Computed values

r2SCAN meta-GGA run on tetragonal Co₃Ni₂Al₅(101) surface [P4/mmm], t_film = 11.1 Å finished: density of states within about 0.2 eV of the Fermi energy = 0.423 states/eV per atom, spin polarization around the Fermi energy = -0.78 %, max. atomic spin moment ms = 1.802 μ_B
DFT (PBEsol) run on rhombohedral AuCu₂Sn₃(112̄0) surface [R3̄], t_film = 7.3 Å finished: density of states within about 0.2 eV of the Fermi energy = 0.498 states/eV per atom
r2SCAN+SOC run on orthorhombic Ta₂SnSe₄ [Imm2] finished: density of states within about 0.2 eV of the Fermi energy = 0.366 states/eV per atom
optB86b-vdW run on Nb2MoZn [P4/mmm], (110) surface, 9.2 Å film finished: density of states within about 0.2 eV of the Fermi energy = 0.814 states/eV per atom
r2SCAN meta-GGA run on tetragonal Pt₇SnSb₂(100) surface [I4/mmm], t_film = 5.9 Å finished: density of states within about 0.2 eV of the Fermi energy = 0.690 states/eV per atom
HSE06 hybrid DFT run on Zr3Se4 [C2/m], (110) surface, 10.4 Å film finished: density of states within about 0.2 eV of the Fermi energy = 0.325 states/eV per atom
BLYP run on tetragonal W₂CoPt(100) surface [I4/mmm], t_film = 3.8 Å finished: density of states within about 0.2 eV of the Fermi energy = 1.067 states/eV per atom
SCAN+rVV10 run on orthorhombic In₂Te(100) surface [Cmcm], t_film = 4.3 Å (remark: doubtful) finished: density of states within about 0.2 eV of the Fermi energy = 0.308 states/eV per atom